Calculated properties

## high carnegieite (NaAlSiO4)
r2SCAN, of the electrons alone, at long wavelengths results
birefringence: 0.000
refractive index: 1.493
experiment: NaAlSiO4 (nepheline, P63): size of the birefringence 0.004; NaAlSiO4 (nephelite, P63): refractive index 1.537 (at 589 nm, single value)

## Cs2AgYF6 [Fm-3m]
HSE06, of the electrons alone, at long wavelengths results
birefringence: 0.000
refractive index: 1.500

## KLi5Se3 [P3m1]
r2SCAN, of the electrons alone results
birefringence: 0.012
refractive index: 2.063

## ZrV2O6F2 [P-3m1]
r2SCAN, of the electrons alone, at long wavelengths results
birefringence: 0.315
refractive index: 1.916

## Mg2NF [I4_1/amd]
HSE06, of the electrons alone, at long wavelengths results
birefringence: 0.050
refractive index: 1.828

## Hg2WO4 (mercurous tungstate) [C2/c]
r2SCAN, of the electrons alone, at long wavelengths results
birefringence: 0.487
refractive index: 2.419

## PdSiS [Pca2_1]
r2SCAN, of the electrons alone, at long wavelengths results
birefringence: 0.183
refractive index: 4.147

## PbCN2 (lead cyanamide) [Pnma]
r2SCAN, of the electrons alone, at long wavelengths results
birefringence: 0.662
refractive index: 2.399

## cesium rubidium potassium fluoride CsRb2K2F5 [Immm]
r2SCAN, of the electrons alone results
birefringence: 0.003
refractive index: 1.444

## VO2(OH) (metavanadic acid) [Cc]
r2SCAN, of the electrons alone, at long wavelengths results
birefringence: 0.421
refractive index: 2.390

## CuAuS [Cmcm]
HSE06, of the electrons alone, at long wavelengths results
birefringence: 0.414
refractive index: 2.810

## Zn(ClO4)2 [P2_1/c]
r2SCAN, of the electrons alone, at long wavelengths results
birefringence: 0.024
refractive index: 1.598